Calculated properties

Compound & Symmetry & Functional & Shear modulus [GPa] & Young's modulus E [GPa] \\
\hline
IrFeEr & Imma & DFT (r2SCAN) & 67 & 175 \\
TaFeMn$_2$O$_6$ & R3 & r²SCAN+U & 76 & 200 \\
SnK$_2$As$_2$S$_6$ & P-3 & r²SCAN+rVV10 & 19 & 48 \\
MoBi$_6$O$_{12}$ & R-3 & DFT (r2SCAN) & 28 & 73 \\